Formula  System  Functional  Remark  Bader charge on the reacting Hf atom in the transition state [e]  Bader charge on the reacting S atom in the transition state [e]  Bader charge on the reacting Mo atom in the transition state [e]  Bader charge on the reacting Cl atom in the transition state [e]
clean amorphous HfO2  reaction [C4H9S]* + MoO2Cl2 → Cl* + [C4H9S]MoO2Cl at a full inhibitor layer of butanethiol (bound by BuSH → C4H9S* + H*; 0.8 per nm²), 1.19 nm² of surface per supercell  r²SCAN+rVV10  an unconfirmed saddle; one patch of a glass that a learned potential made  2.67  -0.23  2.38  -0.68